Calculations on Co2TiSnO6 in R3 with DFT (PBE) (remark: doubtful: it includes the strain energy of another functional's geometry) yield a ΔE_mix vs. R-3 CoTiO3 and R-3 CoSnO3 of 27.66 meV per atom.